DFT results

LuGa₃O₆ (Cm) by PBE => electron effective mass 0.26 m0
NbMoCo2Si2 (Pmn21) by PBE => ρ 7.728 g cm⁻³, ⟨dNN⟩ 2.377 Å, a 3.613 Å, lattice parameter b 6.163 Å, length of lattice vector c 7.004 Å, Nb-site bond length averaged over the 11 nearest neighbours 2.726 Å